Calculated properties

Task: estimate the r2SCAN meta-GGA result for an added Ta atom in W2C (P-31m) (having taken the site of one W, which it pushed off).
Answer: Bader charge of Ta 1.44 e, magnetic moment of Ta 0 μB, relaxation volume 18.7 Å³, shortest Ta-C distance 2.15 Å and shortest Ta-W distance 2.77 Å

Task: estimate the r2SCAN meta-GGA result for cleavage through a sheet of Ta on Ru sites in the (0001) plane of Ru (P63/mmc) (7.9 Ta per nm² or 1 per 2 primitive cells of the plane, neutral cell, cut between atomic planes 2.13 Å apart, with Ta on the relaxed surface after cleaving).
Answer: Bader charge of Ta 0.93 e, shortest Ta-Ru distance 2.701 Å and height of Ta above the outermost host atom 0.08 Å

Task: estimate the r2SCAN meta-GGA result for W-site Ta in amorphous Ru46W28N26 (site-averaged) (remark: a learned potential made the glass).
Answer: Bader charge of Ta 1.79 e, Bader volume of Ta 12.1 Å³, magnetic moment of Ta 0 μB and distance from Ta to its nearest atom 2.04 Å

Task: estimate the r2SCAN meta-GGA result for a Ta atom (bonded to 5 N at 1.90 to 2.42 Å; 1.9 Å from the defect's centre; in the electrode's outer plane) at an O vacancy (2.0 Å into the amorphous HfO2 from the electrode's outer plane) in a stack of amorphous HfO2 between TaN(001) electrodes with 4.8 more O per nm² (remark: one small model of the interface; the stack has a lower, rebuilt form; includes a wider rearrangement of the stack; atoms move off their sites).
Answer: Bader charge of Ta (ground state) 1.94 e

Task: estimate the r2SCAN meta-GGA result for vacancy-mediated migration of Ta in N3Nb4 (I4/mmm) (replacing niobium, with a niobium-site vacancy as its partner).
Answer: Bader charge of Ta (at the transition state) 1.43 e, magnetic moment of Ta (at the transition state) 0 μB, relaxation volume (at the transition state) -2.7 Å³, shortest Ta-N distance (at the transition state) 2.03 Å and shortest Ta-Nb distance (at the transition state) 2.57 Å

Q: What does r2SCAN meta-GGA give for the O–Ta complex (O_{i}–Ta_{Hf}) in HZO (Pc) (polar orthorhombic phase, Hf and Zr in alternate (001) planes, charge +1, on the O site with 2 Zr at 2.04 to 2.16 Å and 1 Hf at 2.13 Å, atom: Ta with 7 O at 1.94 to 2.18 Å, part of the defect)?
A: The Bader charge of Ta (ground state) is 2.93 e.

Q: What does r²SCAN on r²SCAN+rVV10 geometries give for a surface Ta atom (bonded to 10 Ta, and to Mo and 2 Cl of the adsorbate; level with the adsorbate-free surface's top heavy atom; one of 2 alike) beside intact adsorbed MoCl5 on bare Ta(110) (coverage 0.81 per nm²) (remark: at best metastable, as a reacted form is lower)?
A: The Bader charge of Ta (ground state) is 0.30 e and the Bader charge of Ta (with the core hole, counting its charge) is -0.42 e.

Q: What does r²SCAN on r²SCAN+rVV10 geometries give for a Ta atom (in Cl4Ta; bonded to 4 Cl, and to O and F of the surface) of reacted TaCl5 (split into Cl4Ta (on F, O and Zn) and Cl (on Zn)) on fluorinated wurtzite ZnO(10-10) with 11.9 F per nm² (θ = 0.75 nm⁻²) (remark: the surface is metastable, as it has a lower form; other products may be lower; less sure, as electrons probably drifted into a level that the hole pulls down)?
A: The Bader charge of Ta (with the core hole, counting its charge) is 2.43 e and the adsorbate's gain of Bader electrons with the core hole (which overstates the charge transfer) is 0.59.